Calculated properties

harmonic transition-state theory on rev-vdW-DF2 predicts that the reaction Ti(N(CH3)2)2Cl2* + SiCl3* → Ti(N(CH3)2)2Cl* + SiCl4* on Si-terminated C49-TiSi2(021) (axes a < c < b) (remark: this method missed its lab check on barriers; further bonds break past the saddle) has a log10 of the forward rate constant in site⁻¹ s⁻¹ at 200 °C and unit coverages of 0.5, a log10 of the forward rate constant in site⁻¹ s⁻¹ at 300 °C and unit coverages of 2.7, a log10 of the forward rate constant in site⁻¹ s⁻¹ at 400 °C and unit coverages of 4.3 and a 300 °C reverse rate constant per site at unit coverages, log10(k/s⁻¹) of 9.8.
harmonic transition-state theory on optB88-vdW//rev-vdW-DF2 predicts that the reaction MoH2Cp2* + O* → MoH2(Cp)* + cyclo[CH(O)CHCHCHCH]* on Mo(110) (remark: the same calculation in rev-vdW-DF2 missed its lab check on barriers; an adsorbate's ring lies on the surface, and has nearly left its metal) has a log10 of the forward rate constant in site⁻¹ s⁻¹ at 200 °C and unit coverages of -14.1, a log10 of the forward rate constant in site⁻¹ s⁻¹ at 300 °C and unit coverages of -9.3 and a log10 of the forward rate constant in site⁻¹ s⁻¹ at 400 °C and unit coverages of -6.0.
harmonic transition-state theory on RPBE//rev-vdW-DF2 gives the reaction Sc(acac)3* → Sc(CH3C(O)CHC(CH2)O)(acac)2* + H* on Al/Sc-terminated Al3Sc(111) precovered with 4.9 CH3 per nm² (2.03 nm² cell, acac: acetylacetonate) (remark: may be too fast, as any rise to the separated fragments isn't counted; the reactant is unbound in this method, so this means little) a log10 of the forward rate constant in s⁻¹ at 200 °C of 1.8, a log10 of the forward rate constant in s⁻¹ at 300 °C of 3.8 and a log10 of the forward rate constant in s⁻¹ at 400 °C of 5.2.
harmonic transition-state theory on rev-vdW-DF2 predicts that cleavage of hydrogen from surface-bound CH₂C(O)CHCCH, with CH₂C(O)CHCC and H both staying adsorbed, on NiAl(100) terminated by aluminum (remark: this method missed its lab check on barriers) has a log10 of the forward rate constant in s⁻¹ at 200 °C of 0.4, a log10 of the forward rate constant in s⁻¹ at 300 °C of 2.7, a log10 of the forward rate constant in s⁻¹ at 400 °C of 4.3 and a 300 °C reverse rate constant per site at unit coverages, log10(k/s⁻¹) of 5.0.
harmonic transition-state theory on optB88-vdW//rev-vdW-DF2 predicts that HBr* → Br* + H* bond scission on Al-terminated Al₃Ta (110) pre-covered with 7.2 Br nm⁻² (1.4 nm² cell) (remark: the same calculation in rev-vdW-DF2 missed its lab check on clean surfaces' barriers; the surface itself rearranges; the layer has a lower arrangement that the search missed; may include a further rebuilding of the surface; the saddle is mainly another motion than the bond's breaking) has a log10 of the forward rate constant in s⁻¹ at 200 °C of 8.5, a log10 of the forward rate constant in s⁻¹ at 300 °C of 9.0 and a log10 of the forward rate constant in s⁻¹ at 400 °C of 9.4.
harmonic transition-state theory on r²SCAN+rVV10//rev-vdW-DF2 gives the reaction Al(N(CH3)2)I2* → AlI2* + N(CH3)2* on Al/Cu-terminated η2-CuAl(001) (axes b < c < a) (remark: the same calculation in rev-vdW-DF2 missed its lab check on barriers; the saddle has no imaginary mode on a rigid slab) a log10 of the forward rate constant in s⁻¹ at 200 °C of 1.8, a log10 of the forward rate constant in s⁻¹ at 300 °C of 3.9, a log10 of the forward rate constant in s⁻¹ at 400 °C of 5.4, a 300 °C reverse rate constant per site at unit coverages, log10(k/s⁻¹) of 8.8 and a log10 of the reaction probability per gas-surface collision at 300 °C of 0.0.
harmonic transition-state theory on rev-vdW-DF2 predicts that Al(CH₃)₂Cl* → Al(CH₃)₂* + Cl* on Rh-precovered Al/Rh-terminated RhAl(110) (15.8 Rh/nm²) (1.01 nm² cell) (remark: this method missed its lab check on clean surfaces' barriers; an adsorbed state may be short-lived; it may split as it lands; may be too fast, as any rise to the separated fragments isn't counted) has a log10 of the forward rate constant in s⁻¹ at 200 °C of 9.9, a log10 of the forward rate constant in s⁻¹ at 300 °C of 10.3 and a log10 of the forward rate constant in s⁻¹ at 400 °C of 10.6.
harmonic transition-state theory on optB88-vdW//rev-vdW-DF2 predicts that the reaction Ni(CH₂CHCH₂)₂* → Ni(CH₂CHCH₂)(CH₂CHCH)* + H* on Ni-terminated δ-Ni₂Si(100) (axes b < a < c) precovered with 2.9 CH₂CHCH₂ per nm² (1.05 nm² cell) (remark: the same calculation in rev-vdW-DF2 missed its lab check on clean surfaces' barriers; the layer rearranges into a higher form than its reference, and a lower one may exist; may be too fast, as any rise to the separated fragments isn't counted) has a log10 of the forward rate constant in s⁻¹ at 200 °C of 2.7, a log10 of the forward rate constant in s⁻¹ at 300 °C of 4.3, a log10 of the forward rate constant in s⁻¹ at 400 °C of 5.4 and a decadic logarithm of the reactive sticking coefficient at 300 °C in the absence of blocking by the layer of -5.9.
harmonic transition-state theory on r²SCAN+rVV10//rev-vdW-DF2 gives the surface step AlI₃* + NiCl₂* → AlClI₃* + NiCl* on the aluminum-terminated (101̄1) face of Ni₂Al₃ (remark: the same calculation in rev-vdW-DF2 missed its lab check on barriers; further bonds break past the saddle) a log10 of the forward rate constant in site⁻¹ s⁻¹ at 200 °C and unit coverages of -1.2, a log10 of the forward rate constant in site⁻¹ s⁻¹ at 300 °C and unit coverages of 1.2 and a log10 of the forward rate constant in site⁻¹ s⁻¹ at 400 °C and unit coverages of 2.9.
harmonic transition-state theory on r²SCAN+rVV10//rev-vdW-DF2 gives the reaction Cu(acac)2* → Cu(acac)* + acac* on Al-terminated θ-CuAl2(001) (acac: acetylacetonate) (remark: the same calculation in rev-vdW-DF2 missed its lab check on barriers; the surface itself rearranges; the saddle has no imaginary mode on a rigid slab; it probably has a faster way to split; an earlier saddle may be higher) a log10 of the forward rate constant in s⁻¹ at 200 °C of 7.1, a log10 of the forward rate constant in s⁻¹ at 300 °C of 8.1 and a log10 of the forward rate constant in s⁻¹ at 400 °C of 8.8.
harmonic transition-state theory on optB88-vdW//rev-vdW-DF2 predicts that the surface step Al(Me-amd)(C₂H₅)₂(ads) → Al(Me-amd)(C₂H₅)(ads) + C₂H₅(ads) on the Al/Ru termination of RuAl(110) (Me-amd: N,N'-dimethylacetamidinate) (remark: the same calculation in rev-vdW-DF2 missed its lab check on barriers) has a log10 of the forward rate constant in s⁻¹ at 200 °C of 8.2, a log10 of the forward rate constant in s⁻¹ at 300 °C of 9.0, a log10 of the forward rate constant in s⁻¹ at 400 °C of 9.6, a 300 °C reverse rate constant per site at unit coverages, log10(k/s⁻¹) of 4.4 and a log10 of the reaction probability per gas-surface collision at 300 °C of 0.0.
harmonic transition-state theory on RPBE//rev-vdW-DF2 gives the reaction WOCl4* → WCl4* + O* on Si-terminated tetragonal WSi2(112) precovered with 4.8 CH3 per nm² (1.24 nm² cell) (remark: includes a transfer of charge that depends on the cell, and is probably overstated; may be too fast, as any rise to the separated fragments isn't counted) a log10 of the forward rate constant in s⁻¹ at 200 °C of -13.3, a log10 of the forward rate constant in s⁻¹ at 300 °C of -8.9 and a log10 of the forward rate constant in s⁻¹ at 400 °C of -5.8.